Computed values

Interstitial sodium at an IDB*-type inversion domain boundary on the (10-10) plane of indium(III) nitride [P6_3mc] (net charge +1 e) was studied in PBEsol on r²SCAN geometries (remark: not checked against measurements), where its segregation energy for the most stable site in the planar fault, with negative values meaning binding equals -0.651 eV. Within RPBE on rescaled r²SCAN geometries (VASP), Be substituting for Au at an intrinsic stacking fault (ISF) on (111) in gold [Fm-3m] (remark: not checked against measurements; a lower structure may be missing) is found to have a segregation energy at the site closest to the fault plane (negative = bound) of 0.001 eV and a segregation energy at the lowest-energy site near the fault (negative = bound) of -0.006 eV. Rh substituting for Hf at the I2 intrinsic stacking fault on (0001) in hafnium [P6_3/mmc] was studied in RPBE on r²SCAN geometries (remark: not checked against measurements; a lower structure may be missing), where its segregation energy at the site closest to the fault plane (negative = bound) equals -0.079 eV and its segregation energy at the lowest-energy site near the fault (negative = bound) equals -0.144 eV. Within DFT-r2SCAN, molybdenum on a hafnium site at a coherent twin boundary on (111) passing through the cation plane in hafnium mononitride [Fm-3m] (remark: not checked against measurements; the reference site may not be converged) is found to have a segregation energy at the site closest to the fault plane (negative = bound) of 0.659 eV, a segregation energy at the lowest-energy site near the fault (negative = bound) of 0.062 eV and a Δγ per 1% of sites (dilute random solution estimate) of 12.2 mJ/m². Within RPBE on r²SCAN geometries, W substituting for Ti at the unstable stacking fault for 1/3[-12-10] slip on (10-10) in titanium [P6_3/mmc] (remark: not checked against measurements) is found to have a segregation energy at the site closest to the fault plane (negative = bound) of -0.312 eV. Within RPBE on rescaled rev-vdW-DF2 geometries, one Ta atom filling a single Si vacancy 2.1 Å beneath the Sc-terminated (010) facet of ScSi (lattice parameters c < a < b, Ta relaxed off-site) (remark: the same calculation in rev-vdW-DF2 missed its lab check on pure metals; a host atom moved far off its site; reference state: run without spin, though it may be magnetic) is found to have a ΔE_seg (this site minus the equivalent site at 5.4 Å depth) of -0.64 eV. Within DFT-r2SCAN, Mn_Ta at the (0001) stacking fault in tantalum disilicide [P6_222] (one half-crystal displaced by 1/6[2-1-10] relative to the other) (remark: not checked against measurements) is found to have a segregation energy at the site closest to the fault plane (negative = bound) of 0.353 eV, a segregation energy at the lowest-energy site near the fault (negative = bound) of -0.116 eV and a Δγ per 1% of sites (dilute random solution estimate) of -0.1 mJ/m². bromine replacing one molybdenum atom 1.7 Å beneath the silicon-terminated (10-11) face of hexagonal MoSi2 (Br displaced from the lattice site after relaxation) was studied in RPBE on rescaled rev-vdW-DF2 geometries (remark: the same calculation in rev-vdW-DF2 missed its lab check on pure metals; a host atom moved far off its site; metastable, as a structure with a displaced host atom lies lower; reference state: a host atom moved far off its site), where its ΔE_seg (this site minus the equivalent site at 4.6 Å depth) equals -4.45 eV. Within BEEF-vdW on rescaled rev-vdW-DF2 geometries, Ir substituting for one Co atom at a depth of 0.9 Å in Co/Si-terminated CoSi(100) (remark: the same calculation in rev-vdW-DF2 missed its lab check on pure metals) is found to have a ΔE_seg (this site minus the equivalent site at 4.3 Å depth) of -0.50 eV. Within BEEF-vdW on rescaled rev-vdW-DF2 geometries, Si in place of one Ni atom 1.4 Å below the Al-terminated NiAl(100) surface (remark: the same calculation in rev-vdW-DF2 missed its lab check on pure metals; metastable, as the impurity lies over 1 eV lower away from the site) is found to have a ΔE_seg (this site minus the equivalent site at 4.3 Å depth) of -0.32 eV. Within RPBE on rescaled rev-vdW-DF2 geometries, Ru substituting for one Si atom at a depth of 2.6 Å in Si/Ti-terminated Ti5Si3(0001) (remark: the same calculation in rev-vdW-DF2 missed its lab check on pure metals; run without spin, though it may be magnetic; reference state: run without spin, though it may be magnetic) is found to have a ΔE_seg (this site minus the equivalent site at 5.1 Å depth) of -0.36 eV. Within rev-vdW-DF2, the Si-terminated ZrSi2(021) surface with one Si atom at 0.4 Å depth replaced by Sn (axes labelled so that c < a < b) (remark: this method missed its lab check on pure metals; reference state: not fully relaxed) is found to have a ΔE_seg (this site minus the equivalent site at 5.3 Å depth) of -1.08 eV. An interstitial Li atom at the I3 (T2) SF on (0001) in silicon [P6_3/mmc] (net charge +1 e) was studied in HSE06 on r²SCAN geometries (VASP) (remark: not checked against measurements), where its minimum segregation energy over sites in or beside the fault (negative for attraction) equals 0.014 eV. Within DFT-r2SCAN, substitutional Ti solute on the Ag site at a coherent (111) twin boundary in elemental silver [Fm-3m] (remark: not checked against measurements) is found to have a segregation energy at the site closest to the fault plane (negative = bound) of 0.054 eV and a segregation energy at the lowest-energy site near the fault (negative = bound) of 0.003 eV. Within PBEsol on r²SCAN geometries, Y substituting for Os at the I2 intrinsic stacking fault on (0001) in osmium [P6_3/mmc] (remark: not checked against measurements) is found to have a segregation energy at the site closest to the fault plane (negative = bound) of -1.110 eV. Within PBEsol on r²SCAN geometries, Ga substituting for Pt at the unstable stacking fault for 1/6[11-2] slip on (111) in platinum [Fm-3m] (remark: not checked against measurements) is found to have a segregation energy at the site closest to the fault plane (negative = bound) of -0.023 eV and a segregation energy at the lowest-energy site near the fault (negative = bound) of -0.041 eV.